Computed values

formula; space group; theory; remark; energy of mixing from LiGaI4 and LiAlI4 in the P-4m2 structure [meV/atom]
ordered LiAl0.5Ga0.5I4; I-42m; r2SCAN+D3(BJ); doubtful: it includes the strain energy of another functional's geometry; -2.806